Computed values

Within r2SCAN, CdPbSeTe in P4/nmm (pressure: 3 GPa) is found to have a V/N of 28 Å³ per atom.
IrSnS4 in P2/m was studied in r²SCAN+D3(BJ)-ATM, where its V/N equals 19 Å³ per atom.
Hf2Ti3Fe in R-3m was studied in PBEsol, where its V/N equals 17 Å³ per atom.
Ge7Se6Te in C2/m was studied in r2SCAN, where its V/N equals 23 Å³ per atom.
Within PET-OMat-S (machine-learned potential), Fe6InSb in P4/mmm (+1.2% (001) biaxial strain) is found to have a V/N of 14 Å³ per atom.
Within HSE06, ZnGa2Se4 in Fd-3m is found to have a V/N of 22 Å³ per atom.
Within r2SCAN, LuGa2Al2 in I4/mmm is found to have a V/N of 18 Å³ per atom.
Ti2Pd2AlSb in Ama2 (at 2.5 GPa) was studied in HSE06, where its V/N equals 18 Å³ per atom.